First-principles data

| Crystal | Space group | Method | Unit-cell edge length a [Å] | Lattice parameter c [Å] | ρ [g/cm³] | Average nearest-neighbor distance [Å] | Shortest nearest-neighbor distance [Å] |
|---|---|---|---|---|---|---|---|
| Au2Ag7 | P-62m, no. 189 | r2SCAN | 8.003 | 2.842 | 12.10 | 2.809 | 2.786 |